Computed values

In the lab, Li2BaGeSe4 (I-42m) shows a density of 4.431 g/cm³ (tetragonal, calculated from X-ray cell). Li2BaGeSe4 in I-42m was studied in r2SCAN+rVV10, where its density ρ equals 4.41 g/cm³, its decomposition energy (negative if stable) equals -27 meV atom⁻¹ and its atomization energy per atom equals 3.88 eV/atom.

A (22-1) slab of Ti6In2O in C2/m was studied in r2SCAN meta-GGA, where its work function φ equals 4.0 eV.